Computed values

According to PBEsol on HSE06 geometries, a sulfur atom occupying a carbon lattice site complexed with a titanium atom occupying a silicon lattice site (S_C–Ti_Si) in 4H-silicon carbide (4H polytype, charge +1, spin 1/2, on the quasi-cubic site of C and the quasi-cubic site of Si, about Cs symmetry, nucleus: S with 3 Si at 2.17 to 2.19 Å and 1 Ti at 2.39 Å, part of the defect, 2.39 Å from the atom with the most spin) (remark: not fully relaxed; the isotropic part lacks core polarization) has an isotropic ³³S hyperfine coupling a of -7.85 MHz and an axial ³³S hyperfine coupling b (A∥ = a + 2b) of 0.14 MHz. According to DD-PBE0 on HSE06 geometries, a sulfur atom occupying a nitrogen lattice site complexed with the nitrogen vacancy (S_N–V_N) in wurtzite gallium(III) nitride [P6_3mc] (charge +1, spin 1/2, about C1 symmetry, nucleus: S with 4 Ga at 2.26 to 2.34 Å, part of the defect, 3.61 Å from the atom with the most spin) (remark: the isotropic part lacks core polarization) has an isotropic ³³S hyperfine coupling a of -0.80 MHz and an axial ³³S hyperfine coupling b (A∥ = a + 2b) of -0.28 MHz. According to HSE06, a bismuth substitutional complexed with a sulfur substitutional (Bi_Si–S_Si) in diamond cubic silicon (charge 0, spin 1/2, about Cs symmetry, nucleus: S with 3 Si at 2.30 to 2.33 Å, part of the defect, 2.33 Å from the atom with the most spin) (remark: probably depends on the cell's size; the isotropic part lacks core polarization) has an isotropic ³³S hyperfine coupling a of 153 MHz and an axial ³³S hyperfine coupling b (A∥ = a + 2b) of 3.29 MHz.